r²SCAN+rVV10 gives Cs2CeS2Cl2 [I4/mmm, No. 139] a formation energy of -2.15 eV/atom. r2SCAN gives CaYRh4Ge4 [P4/mmm, No. 123] a plasma frequency of 3.92 eV, a rms Fermi velocity of 5.04 ×10⁵ m/s, a resistivity times mean free path of 17.7 ×10⁻¹⁶ Ω m², a lowest plasma frequency of 3.50 eV, a highest plasma frequency of 4.66 eV and a resistivity times mean free path along best axis of 14.7 ×10⁻¹⁶ Ω m². r2SCAN gives ZnSiAsP [I2_12_12_1, No. 24] a bulk modulus of 85 GPa. r2SCAN gives Ca2ZnAl7 [P4mm, No. 99] a reflectance (450 nm) of 65 %, a reflectance (550 nm) of 61 %, a reflectance (633 nm) of 59 % and a reflectance (650 nm) of 58 %.